First-principles data

## (PH4)Cl·3HF [P1], wavelength: 1064
crystal optics for second-harmonic generation (r2SCAN+rVV10's bands, shifted to HSE06's gap) results
SHG walk-off angle (best PM direction, 1064 nm fundamental): 1.0 °
birefringence at a wavelength of 1064 nm: 0.048
shortest phase-matched second-harmonic wavelength: 275 nm